Crystal; Space group; System; Functional; Surface energy [J/m²]
In2SbAs; P-4m2; (100) surface; r2SCAN; 0.48
Pd5InP; P4/mmm; (111) surface; r2SCAN; 1.48
cubic HfCu3Te4 (211) surface; P-43m; -; r2SCAN+rVV10; 0.67
monoclinic ThSiO4 (010) surface; P2_1/c; -; r2SCAN; 0.91
monoclinic HfTe4 (102) surface; P2_1/m; -; r2SCAN; 0.11
tetragonal Zr3Y2Si4 (110) surface; P4_12_12; -; r2SCAN; 1.61
cubic Y2Pb2O7 (110) surface; Fd-3m; -; r2SCAN; 1.08
A15 GaMo3 (221) surface; -; -; r2SCAN; 3.04